Compound	Space group	System	Theory	Remark	Result
Zn4Pt2GaSi	P-6m2	-	PET-OMAD-S (machine-learned potential)	-	ΔE_f -0.40 eV per atom
Al3B2P5	Imm2	-	r²SCANh	-	theoretical direct band gap 1.411 eV
Ti5Cu	P4/mmm	-	MACE-MPA-0 (machine-learned potential)	-	bulk modulus B_0 127 GPa
K2AlH5	P4/mmm	-	HSE06 hybrid DFT	-	theoretical direct band gap 3.703 eV; orientationally averaged effective hole mass (harmonic average) 0.930 m0; Voigt–Reuss–Hill shear modulus 15.06 GPa; polycrystalline Young's modulus (Hill) 36.47 GPa; elastic stiffness c11 43.58 GPa; elastic stiffness c12 1.56 GPa
TiPt6Pd	P4/mmm	-1% biaxial strain in the (001) plane	HSE06 hybrid DFT	-	DOS near E_F (about ±0.2 eV) 0.665 states/eV per atom; strain energy per atom 2.592 meV atom⁻¹; mean biaxial stress (tension positive) -3.069 GPa
Ni3AuSn2	P6/mmm	on the lattice of Ni3InSn2	WC	-	magnetic moment 0.00 μB/atom
CsYS2	R-3m	-	r2SCAN meta-GGA	-	V/N 29.2 Å³/atom
SrLaAuSTe2	Cmcm	-0.8% biaxial strain in the (001) plane	HISS	-	theoretical bandgap energy 1.65 eV
Ga4Bi3Sb	P-43m	-	PET-OMAD-S (machine-learned potential)	-	Voigt–Reuss–Hill shear modulus 18.48 GPa; polycrystalline Young's modulus (Hill) 48.32 GPa; highest Γ-point phonon frequency of the simulation cell 190.3 1/cm; enthalpy of mixing ΔH_mix from the F-43m end members GaSb and GaBi 4.834 meV atom⁻¹; isotropic Poisson ratio (VRH) 0.308; longitudinal sound speed in the polycrystalline material 3.102 km s⁻¹
ScZn3InO6	R3m	-	PET-MAD-S 1.6+D3(BJ) (machine-learned potential)	-	bulk modulus B_0 154 GPa
Zr2WN3	P-3m1	-	DFT (PBEsol)	-	ΔE_f -1.29 eV per atom
TaAuZn2	Fm-3m	-	MACE-MPA-0 (machine-learned potential)	-	longitudinal sound speed in the polycrystalline material 3.691 km s⁻¹; polycrystalline transverse sound velocity 1.690 km s⁻¹; θ_D from the mean sound velocity 225.8 K
BaSr2Te3	P-3m1	-	LDA (VWN)	-	theoretical direct band gap 2.159 eV
Ba2Ta2O7	Imma	-	PET-MAD-S 1.6 (machine-learned potential)	-	V/N 14.8 Å³/atom
Rb2In2PbSn	P4mm	+1.8% shear strain between [001] and [110]	DFT (PBEsol)	doubtful	DOS near E_F (about ±0.2 eV) 0.199 states/eV per atom
PbSi3Ge4	Pm	-	GFN1-xTB (tight binding)	-	DOS near E_F (about ±0.2 eV) 0.112 states/eV per atom; Voigt–Reuss–Hill shear modulus 28.24 GPa; polycrystalline Young's modulus (Hill) 74.30 GPa; isotropic Poisson ratio (VRH) 0.316; longitudinal sound speed in the polycrystalline material 4.675 km s⁻¹; polycrystalline transverse sound velocity 2.427 km s⁻¹
ordered Sn0.25Si0.75	P-3m1	-	SG4	-	lowest optical phonon frequency at Γ (imaginary shown as negative) 45.55 1/cm
LiTiRhPb	F-43m	at 2.5 GPa	DFT (PBEsol)	-	V/N 15.5 Å³/atom
H2InI3Br2	P1	-	HSE06+D3(BJ)	-	V/N 32.2 Å³/atom
Ta3Pd	Pm-3n	-	HISS+SOC	-	V/N 17.1 Å³/atom
AcHgO6I	P312	-1.5% biaxial strain in the (0001) plane	r2SCAN meta-GGA	-	unit-cell parameter a 5.559 Å; lattice constant c 5.220 Å; mass density 7.731 g/cc; average distance from each atom to its closest neighbor 2.004 Å; d_min(Hg–first shell) 2.326 Å; longest Hg–neighbour distance in the first coordination sphere 2.326 Å
InSn	P4/mmm	+2% uniaxial strain along [100], other dimensions held	r2SCAN meta-GGA	-	DOS near E_F (about ±0.2 eV) 0.496 states/eV per atom; mean carrier speed at the Fermi energy 11.74 10⁵ m/s; applied uniaxial stress (σ > 0 for tension) 1.590 GPa
Hf2Ti2CN3	P4mm	-	revTPSS	-	ΔE_f -1.65 eV per atom
Ca4SSe2Te	P-4m2	-	HSE06 hybrid DFT	-	theoretical direct band gap 3.706 eV
In4PAs2Sb	P-4m2	-	PET-OMAD-S (machine-learned potential)	-	Voigt–Reuss–Hill shear modulus 23.14 GPa; polycrystalline Young's modulus (Hill) 60.47 GPa; elastic stiffness c11 87.30 GPa; elastic stiffness c12 25.80 GPa; elastic stiffness c13 42.97 GPa; elastic stiffness c33 70.78 GPa
Cs3KAuCl3	P4/mmm	-	DFT (PBEsol)	-	longitudinal sound speed in the polycrystalline material 2.439 km s⁻¹; polycrystalline transverse sound velocity 1.314 km s⁻¹; θ_D from the mean sound velocity 127.7 K
SrHfNbVO8	Cm	-	AM05	-	theoretical bandgap energy 3.45 eV
K3In2Cl5	I4/mmm	-	r2SCAN meta-GGA	-	ε_∞ (isotropic average) 3.388; isotropically averaged refractive index n(λ → ∞) 1.841
BaCdLa2O5	Immm	on the lattice of BaMgLa2O5	HSE06 hybrid DFT	-	theoretical bandgap energy 2.60 eV
LaFe2In2B	P4/mmm	-	vdW-DF-cx	-	DOS near E_F (about ±0.2 eV) 0.752 states/eV per atom
InAl2NP2	I-4m2	-	DFT (PBEsol)	-	electron effective mass m* 0.08 m0
Ca2AuGa3	Cm	-	BEEF-vdW	-	DOS near E_F (about ±0.2 eV) 0.433 states/eV per atom